In2Cs3Br7 (space group No. 139); r2SCAN+rVV10; R at λ = 450 nm 9 %; R at λ = 550 nm 6 %; R at λ = 633 nm 4 %; R at λ = 650 nm 3 %
Sn4InMg (space group No. 14); r2SCAN; R at λ = 450 nm 83 %; R at λ = 550 nm 83 %; R at λ = 633 nm 83 %; R at λ = 650 nm 84 %
Sn2Rh3Mg (space group No. 65); r2SCAN; R at λ = 450 nm 48 %; R at λ = 550 nm 48 %; R at λ = 633 nm 49 %; R at λ = 650 nm 49 %
Cu6AuZn (space group P-6m2); r2SCAN; R at λ = 450 nm 63 %; R at λ = 550 nm 71 %; R at λ = 633 nm 76 %; R at λ = 650 nm 77 %